crystal & system & functional & remark & result \\
\hline
non-crystalline InGaZnO4 formed by cooling at 3 kelvin per picosecond & In atom (bonded to 5 O; 2.50 Å from the defect) (the lower in coupling of 2 such) at an O vacancy holding two H (charge +2; as one H on metal and a hydroxyl; the missing O was bonded to 2 In and 1 Zn; nearest metals In at 2.1 Å, Zn at 2.1 Å, In at 2.2 Å, Ga at 2.9 Å and Zn at 3.4 Å) & HSE06 on r²SCAN geometries & such values missed their lab check, which had only other elements; a learned potential made the glass & quadrupole coupling C_Q of ¹¹⁵In 375 MHz \\
a-SiO2 with an OH site density of 4.1 sites/nm² & tricarbonyl(cycloheptatriene)molybdenum adsorbed, 1.45 nm² periodic slab model & optB88-vdW//r²SCAN+rVV10 & not checked against measurements; one patch of a glass that a learned potential made; the slab has a lower form & molecular adsorption energy (negative if bound) -1.39 eV \\